Computed values

r2SCAN meta-GGA gives missing O atom with N added, near the boundary of amorphous HfO₂ on amorphous SiO₂ (1.5 Å into the amorphous SiO2 from interface 1) (remark: one site in one model; a metastable level in HSE06; the same calculation in HSE06 missed its lab check) a (+1/0) charge transition level above the VBM of amorphous HfO₂ of 1.07 eV and a (0/-1) charge transition level above the VBM of amorphous HfO₂ of 0.92 eV.